First-principles data

* Ag2CdSiSe2S2 (C2): r²SCAN lattice contribution to the thermal conductivity at 300 K, maximized over direction (Boltzmann equation, r2SCAN functional) 0.51 W/(m K)
* ZnPtF6 (R-3), temperature: 300: r²SCAN lattice contribution to the thermal conductivity at 300 K, maximized over direction (Boltzmann equation, r2SCAN functional) 8.61 W/(m K), isotope-pure κ_ph at T = 300 K, averaged over directions (BTE, r2SCAN) 6.90 W/(m K), four-phonon scattering fraction for heat-carrying modes at 300 K from the Boltzmann transport equation with r2SCAN 9.0 %, phonon mean free path at 50% cumulative lattice thermal conductivity at 300 K (BTE, r2SCAN) 22.9 nm, a-axis lattice thermal conductivity at 300 K (r2SCAN, phonon BTE) 6.01 W/(m K), κ_ph(300 K) parallel to b from the Peierls–Boltzmann equation at the r²SCAN level 6.01 W/(m K)
* CuPt2Se4 (Fd-3m), temperature: 300: r2SCAN+rVV10 (remark: without scattering by electrons; metallic, and in good metals electrons carry most of the heat; the lattice part leaves out scattering by electrons, so may be too high) lattice contribution to the thermal conductivity at 300 K, maximized over direction (Boltzmann equation, r2SCAN functional) 7.19 W/(m K), isotope-pure κ_ph at T = 300 K, averaged over directions (BTE, r2SCAN) 7.28 W/(m K), a-axis lattice thermal conductivity at 300 K (r2SCAN, phonon BTE) 7.19 W/(m K), κ_ph(300 K) parallel to b from the Peierls–Boltzmann equation at the r²SCAN level 7.19 W/(m K), κ_ph ∥ c (300 K, BTE, r2SCAN) 7.19 W/(m K)
* KSbB2O6 (Cc): r²SCAN lattice contribution to the thermal conductivity at 300 K, maximized over direction (Boltzmann equation, r2SCAN functional) 2.59 W/(m K)
* zinc blende GaAs: r²SCAN lattice contribution to the thermal conductivity at 300 K, maximized over direction (Boltzmann equation, r2SCAN functional) 44.27 W/(m K), κ_L/κ_L,bulk for a grain size of 50 nm (r2SCAN, 300 K) 28.1 %
* Li2MgF4 (P4122), temperature: 300: r2SCAN+rVV10 lattice contribution to the thermal conductivity at 300 K, maximized over direction (Boltzmann equation, r2SCAN functional) 5.66 W/(m K), isotope-pure κ_ph at T = 300 K, averaged over directions (BTE, r2SCAN) 5.31 W/(m K), four-phonon scattering fraction for heat-carrying modes at 300 K from the Boltzmann transport equation with r2SCAN 7.3 %, phonon mean free path at 50% cumulative lattice thermal conductivity at 300 K (BTE, r2SCAN) 27.4 nm, a-axis lattice thermal conductivity at 300 K (r2SCAN, phonon BTE) 5.11 W/(m K), κ_ph(300 K) parallel to b from the Peierls–Boltzmann equation at the r²SCAN level 5.11 W/(m K)
* Cu2MgGeSeS3 (Cm): r²SCAN lattice contribution to the thermal conductivity at 300 K, maximized over direction (Boltzmann equation, r2SCAN functional) 5.75 W/(m K)
* Cu2BeSnTe4 (I-4): r²SCAN lattice contribution to the thermal conductivity at 300 K, maximized over direction (Boltzmann equation, r2SCAN functional) 8.71 W/(m K)
* Ca3Al2O6 (R3c), temperature: 300: r²SCAN lattice contribution to the thermal conductivity at 300 K, maximized over direction (Boltzmann equation, r2SCAN functional) 1.63 W/(m K), isotope-pure κ_ph at T = 300 K, averaged over directions (BTE, r2SCAN) 1.60 W/(m K), four-phonon scattering fraction for heat-carrying modes at 300 K from the Boltzmann transport equation with r2SCAN 17.5 %, phonon mean free path at 50% cumulative lattice thermal conductivity at 300 K (BTE, r2SCAN) 9.1 nm, a-axis lattice thermal conductivity at 300 K (r2SCAN, phonon BTE) 1.59 W/(m K), κ_ph(300 K) parallel to b from the Peierls–Boltzmann equation at the r²SCAN level 1.59 W/(m K)
* Al2TeS2 (I41md): r2SCAN+rVV10 lattice contribution to the thermal conductivity at 300 K, maximized over direction (Boltzmann equation, r2SCAN functional) 5.66 W/(m K)
* ScSbS3 (P21/m): r2SCAN+rVV10 lattice contribution to the thermal conductivity at 300 K, maximized over direction (Boltzmann equation, r2SCAN functional) 8.73 W/(m K)
* Li2CaSiO4 (I-42m): r²SCAN lattice contribution to the thermal conductivity at 300 K, maximized over direction (Boltzmann equation, r2SCAN functional) 8.87 W/(m K)
* fluoborite (Mg3(BO3)F3): r²SCAN lattice contribution to the thermal conductivity at 300 K, maximized over direction (Boltzmann equation, r2SCAN functional) 21.87 W/(m K)
* Y2O2(O2) (C2/m): r²SCAN lattice contribution to the thermal conductivity at 300 K, maximized over direction (Boltzmann equation, r2SCAN functional) 18.67 W/(m K), increase in κ_L from natural abundance to isotopically pure at 300 K in r2SCAN 0.04 %
* KMg2Al3Si2O10F2 (C2), temperature: 300, grain: 20: r²SCAN lattice contribution to the thermal conductivity at 300 K, maximized over direction (Boltzmann equation, r2SCAN functional) 7.89 W/(m K), isotope-pure κ_ph at T = 300 K, averaged over directions (BTE, r2SCAN) 5.57 W/(m K), four-phonon scattering fraction for heat-carrying modes at 300 K from the Boltzmann transport equation with r2SCAN 9.0 %, phonon mean free path at 50% cumulative lattice thermal conductivity at 300 K (BTE, r2SCAN) 27.7 nm, a-axis lattice thermal conductivity at 300 K (r2SCAN, phonon BTE) 7.89 W/(m K), κ_ph(300 K) parallel to b from the Peierls–Boltzmann equation at the r²SCAN level 7.58 W/(m K)
* ordered In0.75Ga0.25Sb (I-42m): r2SCAN+rVV10 lattice contribution to the thermal conductivity at 300 K, maximized over direction (Boltzmann equation, r2SCAN functional) 11.92 W/(m K), Δκ_L/κ_L from natural to isotopically pure composition (r2SCAN+vdW, 300 K) 0.45 %
* CsTlCaO3 (C2/c), temperature: 300: r²SCAN lattice contribution to the thermal conductivity at 300 K, maximized over direction (Boltzmann equation, r2SCAN functional) 3.87 W/(m K), isotope-pure κ_ph at T = 300 K, averaged over directions (BTE, r2SCAN) 3.55 W/(m K), four-phonon scattering fraction for heat-carrying modes at 300 K from the Boltzmann transport equation with r2SCAN 12.8 %, phonon mean free path at 50% cumulative lattice thermal conductivity at 300 K (BTE, r2SCAN) 27.3 nm, a-axis lattice thermal conductivity at 300 K (r2SCAN, phonon BTE) 3.43 W/(m K), κ_ph(300 K) parallel to b from the Peierls–Boltzmann equation at the r²SCAN level 3.38 W/(m K)
* Cd5OS4 (I-4m2): r²SCAN lattice contribution to the thermal conductivity at 300 K, maximized over direction (Boltzmann equation, r2SCAN functional) 6.94 W/(m K)
* stannite-type CuZn2GaSe4: r²SCAN lattice contribution to the thermal conductivity at 300 K, maximized over direction (Boltzmann equation, r2SCAN functional) 9.86 W/(m K)
* AgMg2AlS4 (Pmn21), temperature: 300: r2SCAN+rVV10 lattice contribution to the thermal conductivity at 300 K, maximized over direction (Boltzmann equation, r2SCAN functional) 2.83 W/(m K), isotope-pure κ_ph at T = 300 K, averaged over directions (BTE, r2SCAN) 2.78 W/(m K), four-phonon scattering fraction for heat-carrying modes at 300 K from the Boltzmann transport equation with r2SCAN 19.4 %, phonon mean free path at 50% cumulative lattice thermal conductivity at 300 K (BTE, r2SCAN) 79.5 nm, a-axis lattice thermal conductivity at 300 K (r2SCAN, phonon BTE) 2.83 W/(m K), κ_ph(300 K) parallel to b from the Peierls–Boltzmann equation at the r²SCAN level 2.63 W/(m K)
* AgIn2AsTe2 (Cc), temperature: 300: r2SCAN+rVV10 lattice contribution to the thermal conductivity at 300 K, maximized over direction (Boltzmann equation, r2SCAN functional) 2.17 W/(m K), isotope-pure κ_ph at T = 300 K, averaged over directions (BTE, r2SCAN) 1.93 W/(m K), four-phonon scattering fraction for heat-carrying modes at 300 K from the Boltzmann transport equation with r2SCAN 25.4 %, phonon mean free path at 50% cumulative lattice thermal conductivity at 300 K (BTE, r2SCAN) 110.3 nm, a-axis lattice thermal conductivity at 300 K (r2SCAN, phonon BTE) 2.15 W/(m K), κ_ph(300 K) parallel to b from the Peierls–Boltzmann equation at the r²SCAN level 1.61 W/(m K)
* α-B2O3: r²SCAN lattice contribution to the thermal conductivity at 300 K, maximized over direction (Boltzmann equation, r2SCAN functional) 11.12 W/(m K)
* FeB2 (Pnma): r²SCAN lattice contribution to the thermal conductivity at 300 K, maximized over direction (Boltzmann equation, r2SCAN functional) 57.00 W/(m K), increase in κ_L from natural abundance to isotopically pure at 300 K in r2SCAN 5.24 %
* Na2AgP (Cmcm): r²SCAN lattice contribution to the thermal conductivity at 300 K, maximized over direction (Boltzmann equation, r2SCAN functional) 1.94 W/(m K)